Computed values

Cr₄RhIr (F-43m) was studied in r²SCAN, where its elastic constant (C11) equals 449 GPa, its elastic constant (C12) equals 208 GPa and its elastic constant (C44) equals 160 GPa. Rb₂Tl₃InCl₆ (C2/m) was studied in r2SCAN+rVV10, where its band centre from the valence band top (filled shells, In 5s) equals -2.22 eV, its electrons per atom (filled shells, In 5p) equals 0.8, its electrons per atom (filled shells, Cl 3p) equals 5.6 and its band centre from the valence band top (filled shells, Cl 3p) equals -2.47 eV. Within r²SCAN, Ba₆PtAu₂ (P2₁/c) is found to have a states at Fermi level with spin-orbit coupling of 0.76 per eV per atom. Li2LaGdF8 (I-4) was studied in r²SCAN, where its distance to the next conduction band of its spin equals 0.01 eV, its distance to the conduction bottom of the other spin equals 0.83 eV, its hole mass equals 26 m_e, its hole density of states mass equals 17 m_e, its effective density of valence states at 300 K equals 1.8e+21 per cm³ and its distance to the next valence band of its spin equals 0.00 eV. The 237Np Mössbauer spectrum of Na₃ScNp₂Se₆ (C2/m) was studied in r2SCAN+rVV10, where its isomer shift against NpAl2 (Np) equals 21 mm/s. Within r²SCAN, Mg₈Pt₂Ag (Imm2) is found to have a width of hyperbolic range of 0.00 eV and a mean interband ε2 from 800 to 2500 nm of 40. LiCaHg (Cmcm) was studied in r²SCAN, where its theoretical band gap with spin-orbit coupling equals 0.00 eV. Within r2SCAN+rVV10, IO₂F (iodyl fluoride) (P2₁2₁2₁) is found to have a hole mass (along b) of 1.6 m_e, a hole mass (along c) of 2.7 m_e and a hole mass (along a) of 3.3 m_e. CaIn₂O₄ (calcium indate) (Pnma) was studied in r²SCAN, where its elastic constant (C44) equals 70.0 GPa, its elastic constant (C55) equals 66.4 GPa and its elastic constant (C66) equals 57.3 GPa. RuZn₁₃ (C2/m) was studied in r²SCAN, where its colour CIELAB (L*) equals 82, its colour CIELAB (a*) equals 1, its colour CIELAB (b*) equals -3 and its colour CIELAB (C*) equals 3. SrZn₂Ge₂ (I4/mmm) was studied in r²SCAN (remark: metallic, and in good metals electrons carry most of the heat), where its bulk over shear modulus equals 2.71, its longitudinal sound speed equals 3.93 km/s, its transverse sound speed equals 1.96 km/s, its mean sound speed equals 2.20 km/s, its Debye temperature equals 239 K and its minimum lattice thermal conductivity equals 0.58 W/(m K). Within r²SCAN, SrPaF₆ (Fm-3m) is found to have a mean Bader basin volume (Sr) of 17.9 Å³, a mean Bader basin volume (Pa) of 18.4 Å³ and a mean Bader basin volume (F) of 18.8 Å³.